[PET-OMAD-S (machine-learned potential)] cubic Cu₆AsN in Fm3̄m (remark: doubtful: the cell and its end members may not have kept one structure): mixing energy relative to Cu₃N and Cu₃As in the Pm3̄m structure = 0.079 meV atom⁻¹